In2PSb (C2), (100) surface, 10.9 Å film by r²SCAN => specific surface energy 0.55 J m⁻²
PtCu2 (P-3m1) by TM => average DOS within approximately ±0.2 eV of the Fermi level 0.374 states/eV per atom
Rb2KNaCu2As2 (Pm) by r²SCAN => cell volume per atom 28.4 Å³/atom
Ag6InSb (Pmm2) by GGA-PBEsol => average DOS within approximately ±0.4 eV of the Fermi level 0.276 states/eV per atom
Fe3Co3Ni2 (Fmmm) by AM05 => average DOS within approximately ±0.4 eV of the Fermi level 1.093 states/eV per atom, spin polarization ratio near the Fermi energy -31.60 %, maximum atom-resolved spin moment 2.553 Bohr magnetons
La<sub>2</sub>Pd<sub>3</sub>CuAl<sub>4</sub> (P-4m2) by r²SCAN+rVV10 => average DOS within approximately ±0.4 eV of the Fermi level 0.672 states/eV per atom
PdNi<sub>2</sub>Ge<sub>4</sub> (R-3m) by HSE => average DOS within approximately ±0.4 eV of the Fermi level 0.269 states/eV per atom
ZnAlAsS (R3m), Cd<sub>Al</sub>, 1 in 16 by r²SCAN+D3(BJ)-ATM (remark: doubtful: the moment doesn't fit the electron count, so bands are partly filled on this k-mesh) => theoretical widest gap in the density of states around E<sub>F</sub> 1.544 eV, theoretical E<sub>gap</sub> (HOMO-LUMO) 0.000 eV